Calculated properties

monoclinic ordered Sn₀.₂₅Ge₀.₂₅Si₀.₅O₂ [Pm, monoclinic], -2% biaxial strain in the (010) plane | PBE | strain energy 10.22 meV/atom | mean biaxial stress (tension positive) -8.636 GPa
α-gallium, -0.5% biaxial strain in the (100) plane | SevenNet-0 (machine-learned potential) (remark: doubtful: it relaxed to a cell whose proportions differ from the given one's by over 8%) | strain energy 0.080 meV/atom | mean biaxial stress (tension positive) -0.139 GPa
trigonal AlBNP [P3m1, trigonal], -3% biaxial strain in the (0001) plane | PET-OMat-S (machine-learned potential) | strain energy 27.96 meV/atom | mean biaxial stress (tension positive) -13.15 GPa
monoclinic NiPdPt₂Si₄ [Pm, monoclinic], -0.75% biaxial strain in the (001) plane | MACE-MPA-0 (machine-learned potential) | strain energy 1.151 meV/atom | mean biaxial stress (tension positive) -1.744 GPa
rhombohedral HfTi₄CN₄ [R3m, rhombohedral], -2.25% biaxial strain in the (0001) plane, other dimensions held | PET-OMAD-S (machine-learned potential) | strain energy 19.14 meV/atom | mean biaxial stress (tension positive) -14.72 GPa
tetragonal ordered ZrSn₀.₅Si₀.₅O₄ [I4̄m2, tetragonal], -1% biaxial strain in the (001) plane | PBE | strain energy 2.655 meV/atom | mean biaxial stress (tension positive) -3.172 GPa
monoclinic Sc₇YN₈ [P2/m, monoclinic], -4.5% biaxial strain in the (001) plane, other dimensions held | PET-OMat-S (machine-learned potential) | strain energy 79.27 meV/atom | mean biaxial stress (tension positive) -25.94 GPa
In3GaP3Sb [Pmm2], +2.25% shear strain between [001] and [100] | PET-OMat-S (machine-learned potential) | strain energy 1.561 meV/atom | shear stress τ 0.829 GPa
high cristobalite (silica), +2.4% uniaxial strain along [001], other dimensions held | PET-OMAD-S (machine-learned potential) | strain energy 5.529 meV/atom | σ (uniaxial, tension positive) 4.288 GPa
tetragonal Tl₂V₃Sc₃C₂ [P4̄m2, tetragonal], +1% biaxial strain in the (110) plane, other dimensions held | PET-OMat-S (machine-learned potential) | strain energy 2.701 meV/atom | mean biaxial stress (tension positive) 2.602 GPa
Cu (copper), +0.8% uniaxial strain along [110] | GFN1-xTB (tight binding) | strain energy 0.096 meV/atom | σ (uniaxial, tension positive) 0.282 GPa
orthorhombic FePt₃ [Cmmm, orthorhombic], +3% biaxial strain in the (001) plane | PET-OMat-S (machine-learned potential) | strain energy 27.85 meV/atom | mean biaxial stress (tension positive) 9.998 GPa